DFT results

AlTiW2O8(010) surface in P-1, No. 2, terminated by 2 O, with AlTiO2 beneath, from the bulk band edges | HSE06 | electron affinity 3.26 eV
Ba<sub>2</sub>WO<sub>3</sub>F<sub>4</sub> in Cc, (010) face, terminated by BaO over F, from the bulk band edges | r2SCAN | electron affinity 3.59 eV
Co<sub>2</sub>(SeO<sub>3</sub>)F<sub>2</sub> in Pnma, (001) face, terminated by Se over 2 O (out of O<sub>2</sub>F<sub>2</sub>), 2 F (out of O<sub>2</sub>F<sub>2</sub>), O and 4 Co, from the bulk band edges | HSE06 | electron affinity 2.41 eV
SrCu<sub>2</sub>(BO<sub>3</sub>)<sub>2</sub> in I4/mcm, (112) face, terminated by O (out of 3 O) over B, 2 O, Cu, 2 O (out of 3 O) and Sr<sub>2</sub>Cu<sub>2</sub>B<sub>2</sub>O<sub>2</sub>, from the bulk band edges | HSE06 | electron affinity 2.87 eV
Ba3Ta2O8 in R-3m, (01-15) surface, ending in O over 2 O, from the bulk band edges | HSE06 | electron affinity 1.17 eV
Mg<sub>3</sub>MoO<sub>6</sub> in R3, (11-20) face, terminated by 2 O over O, from the bulk band edges | HSE06 | electron affinity 4.50 eV
ordered Sc<sub>0.5</sub>Al<sub>0.5</sub>N in Pmc2<sub>1</sub>, (010) face, terminated by ScN over Al, from the bulk band edges | HSE06 | electron affinity 0.11 eV
MnTi<sub>2</sub>O<sub>4</sub> in I4<sub>1</sub>/a, (101) face, terminated by half a plane of Ti over Mn, from the bulk band edges | r²SCAN+U | electron affinity 3.14 eV
Ba<sub>4</sub>GeSiS<sub>8</sub> in Pmc2<sub>1</sub>, (100) face, terminated by S over Ba<sub>2</sub>SiS<sub>2</sub>, from the bulk band edges | r²SCAN+rVV10 | electron affinity 3.00 eV
Sr<sub>2</sub>YTaO<sub>6</sub> in I4/m, (110) face, terminated by O over 2 Sr, from the bulk band edges | r2SCAN | electron affinity 0.37 eV
CaC<sub>2</sub> in I4/mmm, (310) face, terminated by half a plane of CaC<sub>2</sub> over CaC<sub>2</sub>, from the bulk band edges | HSE06 | electron affinity 3.40 eV
MgZr<sub>2</sub>O<sub>5</sub> in Cmcm, (001) face, terminated by half a plane of MgO over O, from the bulk band edges | HSE06 | electron affinity 1.08 eV